Simulation summary

CuCo3Sn2S8 (Imm2), at 600 K | r²SCAN (remark: metallic, and in good metals electrons carry most of the heat; the lattice part leaves out scattering by electrons, so may be too high) | lattice thermal conductivity: 3.4 W/(m K) | isotopically pure lattice thermal conductivity: 3.4 W/(m K) | lattice thermal conductivity in 100 nm grains: 2.1 W/(m K) | lattice thermal diffusivity: 1.5 mm²/s | isochoric heat capacity: 2.26 MJ/(m³ K) | heat capacity weighted anharmonic linewidth percent of frequency: 3.2
ZrCaN2 (No. 166), T = 300 K | r²SCAN | lattice thermal conductivity (a): 15 W/(m K) | lattice thermal conductivity (b): 15 W/(m K) | lattice thermal conductivity (c): 8.6 W/(m K)
Ag3F8 (No. 14), T = 300 K | r²SCAN | lattice thermal conductivity (a): 0.90 W/(m K) | lattice thermal conductivity (b): 1.1 W/(m K) | lattice thermal conductivity (c): 1.5 W/(m K)
Gd2SiO5 (No. 15), T = 600 K | r²SCAN | lattice thermal conductivity (a): 1.8 W/(m K) | lattice thermal conductivity (b): 1.7 W/(m K) | lattice thermal conductivity (c): 1.8 W/(m K)
MoCu2Se4 (No. 111), T = 300 K | r²SCAN+rVV10 | lattice thermal conductivity (a): 6.7 W/(m K) | lattice thermal conductivity (b): 6.7 W/(m K) | lattice thermal conductivity (c): 1.2 W/(m K)
Mo2O5 (No. 59), T = 600 K | r²SCAN+U+rVV10 | lattice thermal conductivity (a): 6.8 W/(m K) | lattice thermal conductivity (b): 4.6 W/(m K) | lattice thermal conductivity (c): 4.8 W/(m K)
ScYS3 (No. 62), T = 600 K | r²SCAN | lattice thermal conductivity: 1.3 W/(m K) | isotopically pure lattice thermal conductivity: 1.3 W/(m K) | lattice thermal conductivity in 100 nm grains: 1.2 W/(m K) | lattice thermal diffusivity: 0.67 mm²/s | isochoric heat capacity: 1.90 MJ/(m³ K) | heat capacity weighted anharmonic linewidth percent of frequency: 5.3
AlHg2CuSe4 (No. 82), T = 300 K | r²SCAN+rVV10 | lattice thermal conductivity (a): 0.71 W/(m K) | lattice thermal conductivity (b): 0.71 W/(m K) | lattice thermal conductivity (c): 0.71 W/(m K)
PdCr2O6 (Pnnm), at 300 K | r²SCAN+U | lattice thermal conductivity (a): 19 W/(m K) | lattice thermal conductivity (b): 37 W/(m K) | lattice thermal conductivity (c): 33 W/(m K)
VSiF6 (No. 148), T = 600 K | r²SCAN+U | lattice thermal conductivity: 4.0 W/(m K) | isotopically pure lattice thermal conductivity: 4.0 W/(m K) | lattice thermal conductivity in 100 nm grains: 3.3 W/(m K) | lattice thermal diffusivity: 1.2 mm²/s | isochoric heat capacity: 3.30 MJ/(m³ K) | heat capacity weighted anharmonic linewidth percent of frequency: 3.6
ZnHgMg2Se4 (No. 121), T = 300 K | r²SCAN+rVV10 | lattice thermal conductivity (a): 2.4 W/(m K) | lattice thermal conductivity (b): 2.4 W/(m K) | lattice thermal conductivity (c): 1.9 W/(m K)
BiPdSbO6 (P312), at 600 K | r²SCAN | lattice thermal conductivity: 3.5 W/(m K) | isotopically pure lattice thermal conductivity: 3.5 W/(m K) | lattice thermal conductivity in 100 nm grains: 2.9 W/(m K) | lattice thermal diffusivity: 1.2 mm²/s | isochoric heat capacity: 2.91 MJ/(m³ K) | heat capacity weighted anharmonic linewidth percent of frequency: 2.3
InSe2O5F (C2221), at 300 K | r²SCAN | lattice thermal conductivity: 1.5 W/(m K) | isotopically pure lattice thermal conductivity: 1.5 W/(m K) | lattice thermal conductivity in 100 nm grains: 1.2 W/(m K) | lattice thermal diffusivity: 0.68 mm²/s | isochoric heat capacity: 2.18 MJ/(m³ K) | heat capacity weighted anharmonic linewidth percent of frequency: 4.0
Nb7BaO9 (No. 123), T = 600 K | r²SCAN (remark: metallic, and in good metals electrons carry most of the heat; by r2SCAN, their part is 20 W/(m K) at 300 K; the lattice part leaves out scattering by electrons, so may be too high) | lattice thermal conductivity (a): 7.8 W/(m K) | lattice thermal conductivity (b): 7.8 W/(m K) | lattice thermal conductivity (c): 2.9 W/(m K)
La6MnSn2S14 (P3), at 300 K | r²SCAN | lattice thermal conductivity: 1.3 W/(m K) | isotopically pure lattice thermal conductivity: 1.3 W/(m K) | lattice thermal conductivity in 100 nm grains: 0.95 W/(m K) | lattice thermal diffusivity: 0.86 mm²/s | isochoric heat capacity: 1.57 MJ/(m³ K) | heat capacity weighted anharmonic linewidth percent of frequency: 3.0
CuLaSe2 (No. 14), T = 300 K | r²SCAN+rVV10 | lattice thermal conductivity: 0.82 W/(m K) | isotopically pure lattice thermal conductivity: 0.82 W/(m K) | lattice thermal conductivity in 100 nm grains: 0.73 W/(m K) | lattice thermal diffusivity: 0.48 mm²/s | isochoric heat capacity: 1.70 MJ/(m³ K) | heat capacity weighted anharmonic linewidth percent of frequency: 6.7
ordered Cd0.2Zn0.8O (No. 119), T = 300 K | r²SCAN | lattice thermal conductivity: 15 W/(m K) | isotopically pure lattice thermal conductivity: 16 W/(m K) | lattice thermal conductivity in 100 nm grains: 9.9 W/(m K) | lattice thermal diffusivity: 5.6 mm²/s | isochoric heat capacity: 2.67 MJ/(m³ K) | heat capacity weighted anharmonic linewidth percent of frequency: 0.95
SnMnZnO4 (No. 91), T = 600 K | r²SCAN+U | lattice thermal conductivity (a): 3.1 W/(m K) | lattice thermal conductivity (b): 3.1 W/(m K) | lattice thermal conductivity (c): 3.5 W/(m K)
KLiPO3F·H2O (No. 14), T = 300 K | r²SCAN | lattice thermal conductivity (a): 1.1 W/(m K) | lattice thermal conductivity (b): 1.2 W/(m K) | lattice thermal conductivity (c): 1.1 W/(m K)
TiHfBa2N4 (No. 99), T = 300 K | r²SCAN | lattice thermal conductivity: 6.8 W/(m K) | isotopically pure lattice thermal conductivity: 6.8 W/(m K) | lattice thermal conductivity in 100 nm grains: 4.8 W/(m K) | lattice thermal diffusivity: 3.4 mm²/s | isochoric heat capacity: 1.98 MJ/(m³ K) | heat capacity weighted anharmonic linewidth percent of frequency: 1.6
NbCa3N3 (No. 63), T = 300 K | r²SCAN | lattice thermal conductivity (a): 5.4 W/(m K) | lattice thermal conductivity (b): 6.4 W/(m K) | lattice thermal conductivity (c): 7.4 W/(m K)
alpha-SrGeP2O8, T = 600 K | r²SCAN | lattice thermal conductivity: 2.0 W/(m K) | isotopically pure lattice thermal conductivity: 2.0 W/(m K) | lattice thermal conductivity in 100 nm grains: 1.8 W/(m K) | lattice thermal diffusivity: 0.67 mm²/s | isochoric heat capacity: 2.91 MJ/(m³ K) | heat capacity weighted anharmonic linewidth percent of frequency: 4.2
AlFeCu2O4 (No. 164), T = 300 K | r²SCAN+U | lattice thermal conductivity: 30 W/(m K) | isotopically pure lattice thermal conductivity: 30 W/(m K) | lattice thermal conductivity in 100 nm grains: 14 W/(m K) | lattice thermal diffusivity: 10 mm²/s | isochoric heat capacity: 2.93 MJ/(m³ K) | heat capacity weighted anharmonic linewidth percent of frequency: 1.7
ZrSe2S (No. 11), T = 300 K | r²SCAN+rVV10 | lattice thermal conductivity (a): 3.1 W/(m K) | lattice thermal conductivity (b): 5.2 W/(m K) | lattice thermal conductivity (c): 0.69 W/(m K)
FeLaN2 (No. 152), T = 300 K | r²SCAN | lattice thermal conductivity (a): 7.4 W/(m K) | lattice thermal conductivity (b): 7.4 W/(m K) | lattice thermal conductivity (c): 9.0 W/(m K)
Cr3Ca3N5 (No. 2), T = 300 K | r²SCAN | lattice thermal conductivity (a): 3.3 W/(m K) | lattice thermal conductivity (b): 2.9 W/(m K) | lattice thermal conductivity (c): 3.2 W/(m K)
Cu2InAlSe2S2 (P1), at 300 K | r²SCAN | lattice thermal conductivity: 5.0 W/(m K) | isotopically pure lattice thermal conductivity: 5.1 W/(m K) | lattice thermal conductivity in 100 nm grains: 2.1 W/(m K) | lattice thermal diffusivity: 2.8 mm²/s | isochoric heat capacity: 1.78 MJ/(m³ K) | heat capacity weighted anharmonic linewidth percent of frequency: 2.8
V2Gd5O12 (No. 5), T = 600 K | r²SCAN+U | lattice thermal conductivity: 3.4 W/(m K) | isotopically pure lattice thermal conductivity: 3.4 W/(m K) | lattice thermal conductivity in 100 nm grains: 2.6 W/(m K) | lattice thermal diffusivity: 1.2 mm²/s | isochoric heat capacity: 2.92 MJ/(m³ K) | heat capacity weighted anharmonic linewidth percent of frequency: 4.9
Ga2S3 (No. 8), T = 600 K | r²SCAN+rVV10 | lattice thermal conductivity (a): 1.8 W/(m K) | lattice thermal conductivity (b): 7.2 W/(m K) | lattice thermal conductivity (c): 2.3 W/(m K)
M'-fergusonite TaHoO4, T = 600 K | r²SCAN | lattice thermal conductivity (a): 4.0 W/(m K) | lattice thermal conductivity (b): 2.6 W/(m K) | lattice thermal conductivity (c): 4.0 W/(m K)
YSiF7 (No. 4), T = 600 K | r²SCAN | lattice thermal conductivity: 1.5 W/(m K) | isotopically pure lattice thermal conductivity: 1.5 W/(m K) | lattice thermal conductivity in 100 nm grains: 1.4 W/(m K) | lattice thermal diffusivity: 0.47 mm²/s | isochoric heat capacity: 3.10 MJ/(m³ K) | heat capacity weighted anharmonic linewidth percent of frequency: 6.0
CrScLa2S6 (No. 14), T = 300 K | r²SCAN | lattice thermal conductivity: 2.8 W/(m K) | isotopically pure lattice thermal conductivity: 2.8 W/(m K) | lattice thermal conductivity in 100 nm grains: 1.9 W/(m K) | lattice thermal diffusivity: 1.6 mm²/s | isochoric heat capacity: 1.75 MJ/(m³ K) | heat capacity weighted anharmonic linewidth percent of frequency: 1.9